Simulation summary

ordered InSb$_{0.5}$P$_{0.5}$ (No. 115) was studied in PET-OMAD-S (machine-learned potential), where its energy of mixing from InP and InSb in the F-43m structure equals 42.94 meV/atom.